Calculated properties

r2SCAN+rVV10 run on Al3SbO6 (Cmc2_1) finished: calculated band gap = 3.11 eV
GW (G0W0@r2SCAN) run on Cu4TbAg4K5F32 (P4), start: r²SCAN (remark: 4f levels left out) finished: calculated band gap = 5.43 eV
r2SCAN+rVV10 run on MgHfPt2Sb2 (I-42d) finished: formation energy = -0.94 eV per atom
DFT-r2SCAN run on Th4Ir7Cu (R-3m), (11-20) surface finished: work function = 3.89 eV
DFT-r2SCAN run on Al4Ni3SmO12 (Im-3) (remark: 4f moments left out) finished: net magnetic moment = 0.15 μB per atom
DFT-HSE06 run on Re2Nb2Ba3K2O13 (Cmcm) finished: calculated least direct gap = 1.07 eV
DFT-r2SCAN run on Mg2O (Fd-3m) finished: net magnetic moment = 0.00 μB per atom
DFT-HSE06 run on aragonite-type LaBO3 finished: calculated least direct gap = 6.70 eV, density = 5.31 g/cm³, energy above competing phases = -62 meV/atom [measured: LaBO3 (high-temperature monoclinic, P21/m): density 5.12 g/cm³ (X-ray density)]